compound  system  functional  remark  result
the reaction ZnCl* + H* → Zn* + HCl* on Ru(0001)  -  harmonic transition-state theory on RPBE//rev-vdW-DF2  -  log10 of the forward reaction rate per site in s⁻¹ at unit coverages and 200 °C -4.2; log10 of the forward reaction rate per site in s⁻¹ at unit coverages and 300 °C -1.0; log10 of the forward reaction rate per site in s⁻¹ at unit coverages and 400 °C 1.4; log10 of the reverse reaction rate per site in s⁻¹ at unit coverages and 300 °C 13.1
the reaction MoO2(acac)2* + O* → MoO2(CH3C(O)CC(CH3)O)(acac)* + OH* on Mo(110)  acac: acetylacetonate  harmonic transition-state theory on optB88-vdW//rev-vdW-DF2  the same calculation in rev-vdW-DF2 missed its lab check on barriers  log10 of the forward reaction rate per site in s⁻¹ at unit coverages and 200 °C 1.2; log10 of the forward reaction rate per site in s⁻¹ at unit coverages and 300 °C 3.2; log10 of the forward reaction rate per site in s⁻¹ at unit coverages and 400 °C 4.7